Calculations on the point defect Bi_{Pb} in macedonite (PbTiO3) (12.5% Bi) with PBEsol (remark: doubtful) yield a net spin moment of the cell of 0.105 μB and a largest spin moment on one atom of 0.016 μB.

Calculations on the point defect Sc_{Ti} (site 1 of 2) in Ti2Si3C5 (P3m1) (1 in 6) with r2SCAN (remark: doubtful) yield a net spin moment of the cell of 0.440 μB and a largest spin moment on one atom of 0.068 μB.

Calculations on the point defect V_{In}[0] in indium gallium aluminum oxide InGa2AlO6 (R3) (40-atom cell) with r2SCAN yield a net spin moment of the cell of 3 μB and a largest spin moment on one atom of 0.580 μB.

Calculations on the point defect Te_{i}[0] in cadmium manganese telluride CdMnTe2 (Cm) (32-atom cell) with PBEsol yield a net spin moment of the cell of 0.000 μB and a largest spin moment on one atom of 4.103 μB.

Calculations on the point defect V_{F}[0] (3-fold site) in calcium fluoride CaF2 (Pnma) (24-atom cell) with PBE yield a net spin moment of the cell of 1 μB and a largest spin moment on one atom of 0.305 μB.

Calculations on Ga substituting for Si in beta-Si3N4 (P63/m) (1 in 12) with mBJ yield a net spin moment of the cell of 0.948 μB and a largest spin moment on one atom of 0.404 μB.

With PBE, we obtain for the point defect Cd_{Cu} in lithium copper bromide LiCuBr2 (Pmn21) (12.5% Cd) (remark: doubtful) a net spin moment of the cell of 0.926 μB.

Calculations on the point defect Sb_{Mg} in rock-salt MgO (1 in 16) with WC yield a net spin moment of the cell of 0.952 μB and a largest spin moment on one atom of 0.290 μB.

Calculations on the point defect Na_{Sr} in fluorite-type SrF2 (1 in 8) with PBEsol yield a net spin moment of the cell of 0.999 μB and a largest spin moment on one atom of 0.089 μB.

Calculations on Sn substituting for Ga in Ga3AlN4 (P-43m) (8.33% Sn) with PBEsol (remark: doubtful) yield a net spin moment of the cell of 0.310 μB and a largest spin moment on one atom of 0.033 μB.

With LDA, we obtain for the point defect V_{Hf}[0] in hafnium tin oxide HfSnO4 (Cmmm) (24-atom cell) (remark: doubtful: the moment doesn't fit the electron count, so bands are partly filled on this k-mesh) a net spin moment of the cell of 3.737 μB and a largest spin moment on one atom of 0.702 μB.

Calculations on the point defect Bi_{Se} in YSeH (P-6m2) (1 in 8) with PBE yield a net spin moment of the cell of 0.927 μB and a largest spin moment on one atom of 0.279 μB.